According to harmonic transition-state theory on rev-vdW-DF2, acac(ads) + HCOOH(ads) → Hacac(ads) + HCOO(ads) on Co(0001) (Hacac: acetylacetone (enol), acac: acetylacetonate) (remark: this method missed its lab check on barriers) has a log10 of the forward rate constant in s⁻¹ at 200 °C, per site at unit coverages of 8.1, a log10 of the forward rate constant in s⁻¹ at 300 °C, per site at unit coverages of 8.9, a log10 of the forward rate constant in s⁻¹ at 400 °C, per site at unit coverages of 9.4 and a log₁₀(k_−1/s⁻¹), reverse step, per site with θ = 1 for each reacting adsorbate, T = 300 °C of 8.0. According to RPBE//r2SCAN+rVV10, the reaction O-Zr(NMe2)3* + NH3 → O-Zr(NH2)(NMe2)2* + HNMe2 (co-reactant's ligand exchange; following O-H* + Zr(NMe2)4 → O-Zr(NMe2)3* + HNMe2; the grafted Zr is bonded to one O and one OH of the surface) on hydroxylated α-cristobalite SiO₂(101) with 4.9 single silanols per nm² (1.63 nm² cell) (remark: not checked against measurements; other bonds change too) has a reaction energy with both reactants and products at infinite separation of -1.07 eV, a reaction energy to the adsorbed product state, referenced to the separated reactants, before desorption of -0.97 eV and an energy of desorption of the gaseous product of -0.10 eV. At the RPBE level, the Σ25 (430)[001] symmetric tilt grain boundary in fluorite CoSi2 (remark: not checked against measurements; may include another fault beside the boundary; a lower structure may exist; may depend on the cell's size) shows a work of separation per unit area of 2.37 J/m2. At the HSE06 on r2SCAN geometries level, an O atom (bonded to 3 In; 3.93 Å from the defect) at interstitial H (charge +1; as a hydroxyl; nearest metals In at 2.7 Å, In at 2.7 Å, In at 2.8 Å, In at 3.0 Å and In at 3.1 Å) in amorphous 4:1:1 indium-gallium-zinc oxide (remark: such values missed their lab check; a learned potential made the glass; the structure isn't a minimum in HSE06; includes a lasting rearrangement of the glass) shows a C_Q(¹⁷O) of 5.78 MHz. According to ωB97M-V//ωB97X-D3(BJ), the gas-phase dissociative ionization e⁻ + HfCl2(NMe2) → HfCl2⁺ + NMe2 + 2 e⁻ (remark: not checked against measurements) has a 0 K thermochemical limit for the reaction of 11.60 eV. At the RPBE ΔSCF on r2SCAN+rVV10 geometries level, an Al atom (bonded to 3 C, and to O of the surface) of intact adsorbed AlEt3 on Mo(110), with half a layer of O in threefold hollows (2×1) (coverage 0.89 per nm²) (remark: not checked against measurements; at best metastable, as a reacted form is lower) shows a core-level Al 2p3/2 binding-energy shift (relative to Al bonded to 3 C in gaseous AlEt3, after adding the adsorbate-free surface's work function) of -1.37 eV. According to ωB97X-D3(BJ), the transition state of the gas-phase reaction C6H5NH2 + SiH(NH2)3 → H2 + Si(NH2)3(NHC6H5) (singlet path; second reactant: a molecular model of a hydride on nitride; surface modeled: silicon nitride) has a breaking H–N bond length of 1.20 angstrom, a Mayer bond index of the breaking H···N bond of 0.47, a breaking Si–H bond length of 1.92 angstrom, a Mayer bond index of the breaking Si···H bond of 0.48, a forming H-H bond distance of 1.16 angstrom and a forming-bond H-H bond order (Mayer) of 0.42. At the LAK level, C doping on the O site in an amorphous HfO₂ capacitor stack with Pt(111) electrodes on both sides (1.2 Å from the electrode's outer plane at interface 1, at a site bonded to 2 Hf + 1 Pt, 9.9×10¹³ per cm²) (remark: one site in one model; the defect moves or rebonds away from this site; includes another atom's leaving its site; includes a wider rearrangement of the stack; run without spin; only its sign was checked against measurements) shows a change in electron barrier height, ΔΦB,n (positive = higher EWF) of 0.05 eV. At the r2SCAN level, polar orthorhombic (Pca21) ZrO2 with Ce on 6.25% of the cation sites ((001) film at +1% biaxial strain, one quasi-random Zr30Ce2O64 cell) (remark: not checked against measurements) shows an a-axis lattice parameter of 5.358 angstrom, a unit-cell dimension along the b axis of 5.149 angstrom and a lattice constant c of 5.095 angstrom. At the PBE0-D3(BJ) level, the gas-phase reaction ZnH(OH) → Zn(OH) + H shows a reactant Zn-H distance to the leaving group of 1.496 angstrom, a Σ(Wiberg-Mayer bond orders) to the leaving ligand of 0.68, a relaxed force constant of the breaking bond of 244 N/m, a Bader charge of the leaving ligand in the reactant of -0.30 e and an unrelaxed electronic dissociation energy of 342 kJ mol⁻¹. At the PBE0-D3(BJ)//ωB97X-D3(BJ) level, electron-impact cracking of TaCl₃ gas to TaCl₂⁺ + Cl + 2e⁻ (remark: not checked against measurements; a ground state's spin is unsure) shows a 0 K thermochemical limit for the reaction of 12.51 eV. According to PBE0-D3(BJ)/SMD//B3LYP-D4 with no outer waters, the aqueous conversion of [VOF3(H2O)]⁻ (distorted trigonal bipyramidal, doublet) to [VOF3(H2O)2]⁻ (octahedral, doublet) (balanced by liquid water) (remark: not checked against measurements) has a ΔG° at 25 °C of 17.9 kJ mol⁻¹. According to RPBE//rev-vdW-DF2, the reaction SiClI* → SiI* + Cl* on Si-terminated ZrSi2(021) (axes c < a < b) (remark: not checked against measurements) has a reaction energy E_rxn, non-interacting separate adsorbates of -0.85 eV. At the ωB97M-V//ωB97X-D3(BJ) level, the gas-phase dissociation BH2(AsH3)⁻ (rearranged) → BH2⁻ + AsH3 (remark: not checked against measurements; a ground state's spin is unsure) shows a reaction energy for dissociation at 0 K of 4.32 eV. According to harmonic transition-state theory on rev-vdW-DF2, splitting of AlH₃(N(CH₃)₃)* into AlH₃* and N(CH₃)₃* on the Al/Ni termination of NiAl(110) (remark: this method missed its lab check on barriers; only an estimate, as no saddle converged) has a log10 of the rate constant of the forward reaction in s⁻¹ at 200 °C of 6.3, a log10 of the rate constant of the forward reaction in s⁻¹ at 300 °C of 7.8, a log10 of the rate constant of the forward reaction in s⁻¹ at 400 °C of 8.8, a log₁₀(k_−1/s⁻¹), reverse step, per site with θ = 1 for each reacting adsorbate, T = 300 °C of 9.7 and a log₁₀ of the surface reaction probability per collision from the gas phase at 300 °C of 0.0. At the r2SCAN level, polar orthorhombic HfO₂ with Ti substituting for 9.38% of the cations (stress-free, one quasi-random Hf29Ti3O64 cell, single domain, axis 1 the long one and 3 along the polarization as counted from fluorite) (remark: not checked against measurements) shows an elastic stiffness constant C44 of 88 GPa, an elastic stiffness constant C55 of 74 GPa and an elastic stiffness constant C66 of 124 GPa. According to LDA, polar orthorhombic (Pca21) ZrO₂ with Y on 3.12% of the cation sites and Ta on 3.12% of the cation sites (stress-free, one quasi-random Zr30YTaO64 cell, uniform polarization reversal with the polar and spacer layers swapping roles) (remark: not checked against measurements) has an E_reversed − E_initial (dopants fixed in place) of -0.1 meV per formula unit and a Ps = ΔP/2 along the c axis of 56.1 μC/cm². According to LDA, wz-ZnO with Ga and compensating vacancies on 4.17% and 2.08% of the cation lattice sites, respectively (stress-free, one quasi-random Zn45Ga2O48 cell) (remark: not checked against measurements) has a vL along c at constant D of 6.38 km/s. According to rev-vdW-DF2, SiH₃N(CH₃)₂(ads) → N(CH₃)₂(ads) + SiH₃(ads) on C49-TiSi₂(021) (Si termination, a < c < b) (remark: this method missed its lab check; the surface itself rearranges; the barrier may be too low, as DFT didn't follow the whole path) has an activation barrier relative to the adsorbed reactant of 0.58 eV and an ETS relative to the gas-phase reactant of -0.71 eV. At the ωB97M-V//ωB97X-D3(BJ) level, the gas-phase ion-pair formation e⁻ + Ir(iPr-amd)(CO) → Ir(iPr-amd)⁻ (rearranged) + CO⁺ + e⁻ (iPr-amd: N,N'-diisopropylacetamidinato) (remark: not checked against measurements; includes a large, rough spin-orbit shift; a ground state's spin is unsure) shows a 0 K thermochemical limit for the reaction of 16.45 eV. At the rev-vdW-DF2 level, the reaction Ir(EtCp)(chd)* + O* → Ir(chd)* + cyclo[C(CH2CH3)(O)CHCHCHCH]* on Ir(111) (chd: 1,3-cyclohexadiene) (remark: this method missed its lab check; the path may rise further; only an estimate, as no saddle converged) shows an activation energy Ea (reference: reactants adsorbed separately) of 0.99 eV. According to r2SCAN, an O atom (bonded to 2 In and 1 Ga at 1.86 to 2.20 Å) in amorphous 2:3:1 indium-gallium-zinc oxide (defect-free, quenched sample 1) (remark: such values missed their lab check; a learned potential made the glass; the sign means little, as η is near 1) has a C_Q(¹⁷O) of 4.36 MHz and a quadrupolar asymmetry of 0.99. According to r2SCAN+rVV10, atomic fluorine on hydrogen-terminated silicon (110) with one hydrogen per top-layer silicon atom (coverage 0.80 per nm²) (remark: a bond of the surface opens) has a net charge of the adsorbed species by Bader partitioning of -0.88 e, a vacuum level shift ΔE_vac due to adsorption of 0.32 eV and an adsorbate magnetic moment, Hirshfeld spin analysis, magnitude of 0.01 μ_B. According to HSE06 on r2SCAN geometries (VASP), P-site As at the (111) ISF in InP in F4̄3m, cubic (charge 0) (remark: not checked against measurements) has an E_seg at the site nearest the fault plane, negative for binding of 0.001 eV and an E_seg at the most stable site near the fault, negative for binding of 0.000 eV.